Simulation summary

DFT (r2SCAN) gives Nb3GeN (Cmcm) a maximum zone-center phonon frequency without the nonanalytic correction of 578 cm^-1.